Computed values

formula & symmetry & theory & formation energy [eV per atom] \\
\hline
Co$_6$V$_7$ & #166 & r²SCAN & -0.1 \\
CaTl$_2$Cs$_2$Cl$_6$ & #12 & r2SCAN+rVV10 & -2.0 \\
NH$_4$ScAs$_2$O$_7$ & #14 & r²SCAN & -1.5 \\
Ca2AlRhO5 & Cmc21 & r²SCAN & -2.6 \\